DFT results

- the gas-phase reaction Sn(NMe2)4 → SnH(NMe2)3 + MeN=CH2: transition-state theory on CCSD(T)//PBE0-D3(BJ) (remark: not checked against measurements) log10 of the high-pressure-limit rate constant in s⁻¹ at 200 °C -12.1, log10 of the high-pressure-limit rate constant in s⁻¹ at 300 °C -7.5, log10 of the high-pressure-limit rate constant in s⁻¹ at 400 °C -4.3
- rock salt GaN with Zn on 16.7% of the cation sites and Ta on 8.33% of the cation sites, stress-free, one quasi-random Ga36Zn8Ta4N48 cell: HSE06 on r2SCAN+rVV10 geometries (remark: not checked against measurements) valence band edge relative to the wurtzite VBM, with levels aligned at the anions -0.21 eV, ΔE$_c$ relative to wurtzite (anion-aligned) -0.45 eV
- OH-terminated amorphous HfO$_2$ (6.7 OH nm⁻²), reaction OH* + CF3COOH → O2CCF3* + H2O, 1.19 nm² surface unit cell, gas-phase pressure of 10 Pa: transition-state theory on HSE06-D3(BJ)//r2SCAN+rVV10 (remark: r2SCAN+rVV10 missed its lab check on sticking probabilities; an upper limit; no saddle was found; one patch of a glass that a learned potential made; with estimated vibrations) log10 of the net rate per site in s⁻¹ at 150 °C, ignoring competing reactions 4.4, log10 of the net rate per site in s⁻¹ at 250 °C, ignoring competing reactions 4.3, log10 of the net rate per site in s⁻¹ at 350 °C, ignoring competing reactions 4.3, log10 of the net rate per site in s⁻¹ at 450 °C, ignoring competing reactions 4.3
- a-InGaZnO (In:Ga:Zn = 2:2:1), O atom (of a hydroxyl; neighbours In at 2.14 Å (which has 6 O), In at 2.15 Å (5 O); H at 0.963 Å; 0.96 Å from the defect) at interstitial H (charge -1; as a hydroxyl; nearest metals In at 2.6 Å, In at 2.6 Å, In at 2.8 Å, Zn at 3.1 Å and In at 3.2 Å): DFT (r2SCAN) (remark: not checked against measurements; a learned potential made the glass; metals trap two of the electrons, and in HSE06 such forms are almost never as stable as charge +1; includes a lasting rearrangement of the glass; without the cell's charged background, about 0.2 eV higher per unit of positive charge; with the core hole its sign may differ) initial-state O 1s core-level shift (CLS) from the mean O binding energy in the defect-free film 0.07 eV, O 1s BE shift (initial state only, same atom, defective minus pristine) 0.36 eV
- bond cleavage in isolated BiS⁻ to give Bi + S⁻: ωB97M-V//ωB97X-D3(BJ) (remark: not checked against measurements) dissociation energy at 0 K 2.79 eV
- wurtzite AlN with Mg on 12.5% of the cation sites and Zr on 12.5% of the cation sites, with the dopants filling adjacent basal planes in turn, stress-free, Al36Mg6Zr6N48 cell, single domain: DFT (PBEsol) (remark: not checked against measurements) elastic stiffness coefficient c11 (Voigt notation) 311 GPa, elastic stiffness coefficient c12 (Voigt notation) 119 GPa, elastic stiffness coefficient c13 (Voigt notation) 111 GPa, elastic stiffness coefficient c33 (Voigt notation) 291 GPa, elastic stiffness coefficient c44 (Voigt notation) 68 GPa
- (101)-oriented α-cristobalite SiO$_2$ with a single-silanol surface concentration of 4.9 × 10¹⁴ cm⁻², surface O atom (bonded to 2 Si, and to C of the adsorbate; 1.8 Å below the adsorbate-free surface's top heavy atom) beside intact adsorbed CH2, adsorption density 0.61 nm⁻²: r2SCAN ΔSCF on r2SCAN+rVV10 geometries (remark: its lab check passed, but had no case like this; at best metastable, as a reacted form is lower) binding energy E$_b$ of the oxygen 1s level with respect to the vacuum level of the surface without adsorbates (calibrated to one measured line) 539.92 eV, O 1s binding energy shift relative to the substrate peak 1.95 eV, O 1s core-level shift excluding final-state screening, relative to the same line of the substrate 2.30 eV, screening component of the substrate-referenced oxygen 1s binding-energy shift -0.35 eV
- loss of one H atom from adsorbed N(CH$_3$)$_2$ to the surface, forming CH$_3$NCH$_2$* and H*, on Si-terminated NbSi$_2$(10$\bar{1}$2): harmonic transition-state theory on optB88-vdW//rev-vdW-DF2 (remark: the same calculation in rev-vdW-DF2 missed its lab check on barriers) 200 °C forward rate constant, log10(k/s⁻¹) -1.0, 300 °C forward rate constant, log10(k/s⁻¹) 1.4, 400 °C forward rate constant, log10(k/s⁻¹) 3.1, log10 of the reverse reaction rate per site in s⁻¹ at unit coverages and 300 °C 3.1